Calculated properties

CoGe₂ (I4/mcm), (101) slab, film 5.6 angstroms in thickness
functional: DFT (PBEsol)
work function Φ: 4.65 eV

Ir₄Co, slab model of the (0001) surface, roughly 11 Å in thickness, a {111} face of the cubic parent, outermost iridium substituted with rhodium
functional: LDA+SOC
work function Φ: 5.48 eV